ordered Ba₀.₅Sr₀.₅TeO₃ [R3̄] by AM05 → calculated lowest direct bandgap 3.658 eV
ordered Hg₀.₅Zn₀.₅Se₀.₇₅Te₀.₂₅ [Cm] by HSEsol → calculated lowest direct bandgap 0.686 eV, hole effective mass (harmonic mean over directions) 0.141 m_0
elpasolite K₂LiAlH₆, -0.8% (001) biaxial strain by hybrid DFT (HSE06) → calculated lowest direct bandgap 4.038 eV
In₃Ga₂Al₂P₇ [R3m] by PBE0 → calculated lowest direct bandgap 2.442 eV
TiSi2C3 [Pmm2] by MS-B86bl → calculated lowest direct bandgap 1.603 eV
Cd₆S₃Se₂Te [P4̄m2] by DFT (LDA) → calculated lowest direct bandgap 0.328 eV
Ge5Sn [I-4m2] by hybrid DFT (HSE06) (remark: doubtful) → calculated lowest direct bandgap 0.204 eV
zinc-blende Si₀.₅Ge₀.₅, +0.75% [110] uniaxial strain by GFN1-xTB (tight binding) → calculated lowest direct bandgap 1.819 eV
GaAlB2N4 [Amm2], +1.6% biaxial strain in the (001) plane by DFT-PBEsol → calculated lowest direct bandgap 2.999 eV
potassium sulfide [P4₂/mnm] by DFT (LDA) → calculated lowest direct bandgap 1.417 eV
Be2MgHgSe4 [I-4] by SOGGA11-X → calculated lowest direct bandgap 4.355 eV
TaPO₅ [P4/nmm] by HISS+SOC → calculated lowest direct bandgap 6.894 eV